First-principles data

Q: What does r²SCAN give for RuNiCu (P3m1)?
A: The DOS within ~0.4 eV of EF is 1.139 states/eV per atom.